## α-cristobalite SiO2(101) surface with 4.9 single silanol groups per nm², band of the Si-H stretch of SiH bonded to two N and O (one mode per cell) at the reacting site after the step O-SiMe3* + SiH(NMe2)3 → O-SiH(NMe2)2* + SiMe3(NMe2) (earlier: SiMe3(NMe2) binds at O-H and loses NMe2 as HNMe2), cell covering 1.6 square nanometres
GGA-PBEsol results
remark: the product may have lower forms
mean bond distance of the stretching bonds: 1.490 Å